Computed values

We ran DFT (r2SCAN) on the recoil ejection of HfF3 from the surface of fluorinated monoclinic HfO2(001), with 7.6 bridging F per nm², then modified (O replaced by 2 F: 0.9 per nm²) (kick along the outward normal to the group HfF3 as a whole with ligands that it shared with its neighbours, which has 4 Hf-O and 3 F-Hf bonds to the surface and whose Hf lies 2.30 Å below the highest atom, 1.06 nm² cell at 0 K) and found that its pre-kick mean Hf-O bond length to the surface is 2.11 angstrom, its pre-kick mean F-Hf bond length to the surface is 2.10 angstrom, its mean Hf–F bond distance within the group prior to the kick is 2.09 angstrom, its total Bader charge of the group before recoil is 0.50 e, its net atomic charge from Bader analysis of the Hf atom about to be kicked is 2.71 e and its average net atomic charge (Bader) per Hf atom bonded to it before the recoil is applied is 2.67 e.